{"compound": "C15 LaRh2", "method": "GGA-PBEsol", "density [g/cm^3]": 10.52, "avg. NN distance rNN [Å]": 2.834, "unit cell dimension a [Å]": 7.579, "average distance from the Rh site to its 6 nearest neighbors [Å]": 2.679, "measured": "a = 7.64 Å (C15 Cu2Mg type)"}